GaN (P6₃mc, no. 186), selenium on the nitrogen sublattice at a threading screw dislocation with b = [0001], b = [0001], line direction [0001], lowest-energy core found, one defect every 10.4 Å along the line | r2SCAN | distance from Se to its nearest atom (in the bulk, charge +1): 2.32 Å | Löwdin charge of Se (in the bulk, charge +1): 0.02 e